First-principles data

According to OFR2, Hf3Zr2Se6Te4 in P3m1 has a DOS within ~0.4 eV of EF of 0.226 states/eV per atom.

At the DFT (PBEsol) level, a neutral Zr vacancy (site 3 of 3) in Zr5TiN6 in C2/m (36-atom cell) shows a DOS within ~0.4 eV of EF of 0.320 states/eV per atom.

According to r2SCAN+rVV10, a bismuth-for-titanium substitution (site 2 of 2) in Ti2HfSiO8 in No. 35 (1 out of 4) has a substitution energy E_sub of 8.14 eV.

At the DFT (PBEsol) level, a neutral nitrogen vacancy (next to 4 Ta) in Ta2MgN4 in No. 63 (42-atom supercell, referenced to the pure elements) shows a defect formation enthalpy ΔHf of 2.22 eV.

At the r2SCAN+rVV10 level, a neutral copper interstitial in RhSrO6I in No. 149 (27-atom supercell, referenced to the pure elements) (remark: doubtful: it includes the strain energy of another functional's geometry) shows a defect formation enthalpy ΔHf of 2.37 eV.

According to vdW-DF3-opt1, cobalt on a lattice site in body-centered cubic V (12.5% Co substitution) has a DOS within ~0.4 eV of EF of 1.341 states/eV per atom.

At the r2SCAN+D3(BJ)-ATM level, a (010) slab of In4ScN5 in No. 8 (film thickness 7.0 Å) shows an IP of 4.92 eV.

At the sX-LDA level, a (001) slab of AuRbBr4 in No. 14 (film thickness 17.5 Å) shows a calculated bandgap energy of 1.89 eV.

At the DFT (PBEsol) level, SnAg2Ca in No. 59 shows a cell length a of 4.875 angstrom, a length of lattice vector b of 6.583 angstrom, a c of 5.285 angstrom, a ρ of 7.334 g/cm³, an average nearest-neighbor distance of 2.933 angstrom and a closest atom–atom distance of 2.906 angstrom.

At the r2SCAN meta-GGA level, a neutral zinc vacancy (9-fold site) in Ga3Zn8Sr3 in No. 2 (28-atom supercell, referenced to the pure elements) (remark: doubtful: a label or description may not fit the structure that was computed) shows a defect formation enthalpy ΔHf of 0.54 eV.

According to MS-B86bl, Au8Sn in I4/mmm (remark: doubtful: it includes the strain energy of another functional's geometry) has a ΔHf of -0.02 eV atom⁻¹.

At the DFT-LDA level, an oxygen-for-nitrogen substitution in orthorhombic KCN in No. 59 (1 out of 8) shows a net spin magnetisation per cell of 1 Bohr magnetons and a maximum site-projected spin moment of 0.644 Bohr magnetons.